Computed values

With r2SCAN shifted to the HSE06 gap, we obtain for Rb$_{3}$TcF$_{8}$ [P6$_{3}$mc] a refractive index in the long-wavelength limit of 1.55, a high-frequency dielectric constant ε$_{∞}$ of 2.39, an index of refraction n for 589 nm light of 1.56, a static electronic birefringence of 0.004, an optical birefringence at 589 nm of 0.005 and an Abbe number (ν$_{d}$) of 50.
With r2SCAN, we obtain for Fe4Rh [I4/mmm] a net magnetic moment μ of 2.45 μ_B/atom. In the lab, Fe0.8Rh0.2 (alloy) shows a saturation moment per atom of 2.42 μB.